Computed values

We ran DFT-PBEsol on C2 Mn1 Y1 (Cmcm, No. 63) and found that its bulk resistivity at room temperature is 33.0 uOhm cm.

When B2 AgZn is calculated with DFT (r2SCAN), the bulk resistivity at room temperature is 5.4 uOhm cm. In experiments on AgZn (phase not stated), the resistivity is 6.2 μΩ cm (298 K).

When Cr1 Pd1 Pt2 (P4/mmm, No. 123) is calculated with DFT-PBEsol, the bulk resistivity at room temperature is 17.0 uOhm cm.

We ran DFT (r2SCAN) on delta-NbNi3 and found that its bulk resistivity at room temperature is 25.0 uOhm cm.

We ran DFT (r2SCAN) on CrB-type SrGe and found that its bulk resistivity at room temperature is 36.0 uOhm cm.

When In1 Ir2 Sc1 (P4/mmm, No. 123) is calculated with DFT (r2SCAN), the bulk resistivity at room temperature is 10.0 uOhm cm.

We ran DFT (r2SCAN) on Pd5 Si2 (C2/c, No. 15) and found that its bulk resistivity at room temperature is 28.0 uOhm cm.

When Hf2Pd (I4/mmm) is calculated with DFT (r2SCAN), the bulk resistivity at room temperature is 17.0 uOhm cm.